Calculated properties

- GaN (gallium mononitride), Li_Ga-Mn_Ga, charge -1, Cs symmetry, local vibrational mode: the highest of 7, mostly of atoms other than the defect's Li: r2SCAN (remark: may lie within the host's longitudinal optical band) share of the mode's kinetic energy (on an N 2.19 Å from the defect's Li) 0.48, share of the mode's kinetic energy (on a nearby Mn) 0.09, share of the mode's kinetic energy (on an N 2.02 Å from the defect's Li) 0.08, share of the mode's kinetic energy (on an N 2.00 Å from the defect's Li) 0.06, share of the mode's kinetic energy (on an N 1.99 Å from the defect's Li) 0.05
- hexagonal lanthanum sesquioxide, Si_La-H_i, charge -2, C1 symmetry, local vibrational mode: the 3rd highest of 5: r2SCAN (remark: the structure may be metastable in r2SCAN) share of the mode's kinetic energy (on the defect's H) 0.87, share of the mode's kinetic energy (on an O 1.71 Å from the defect's Si) 0.03, angle of the motion from the c axis (for the defect's H) 20 degrees
- GaAs (gallium monoarsenide), Mg_Ga-Si_Ga, charge 0, Cs symmetry, local vibrational mode: the highest of 6: r2SCAN share of the mode's kinetic energy (on the defect's Si) 0.82, share of the mode's kinetic energy (on an As 2.35 Å from the defect's Si) 0.11, share of the mode's kinetic energy (on an As 2.38 Å from the defect's Si) 0.04, angle of the motion from a ⟨111⟩ direction (for the defect's Si) 17 degrees
- 4H-SiC [P63mc], Be on Si's site next to interstitial F, 4H polytype, charge 0, Cs symmetry, local vibrational mode: the only one: r2SCAN (remark: may lie within the host's longitudinal optical band) share of the mode's kinetic energy (on the defect's Be) 0.45, share of the mode's kinetic energy (on a C 1.70 Å from the defect's Be) 0.22, share of the mode's kinetic energy (on a C 1.71 Å from the defect's Be) 0.20, angle of the motion from the c axis (for the defect's Be) 90 degrees